DFT results

freestanding anatase (I41/amd) TiO2 (101) slab with 4 cation layers, 2×1 in-plane cell, NH takes the place of 2 of the oxygen atoms per 39 Å² of each surface
functional: one-shot HSE06 on r2SCAN+rVV10 orbitals and geometries
remark: not checked against measurements; these methods wrongly put other TiO2 phases below rutile
energy relative to the bulk rutile (P42/mnm) phase and free NH3 and H2O at 0 K: 300.0 meV per cation
energy of the parent bulk crystal relative to bulk rutile (P42/mnm): -90.5 meV per cation